1. Zr3Ga3Al2 (Pmmm): r2SCAN+SOC cell volume per atom 18.1 Å³ per atom
2. Co₅Ni₂Ge₄ (P3m1, No. 156): MACE-MPA-0 (machine-learned potential) (remark: without LO-TO splitting) highest-frequency Γ mode without LO–TO splitting 296 cm⁻¹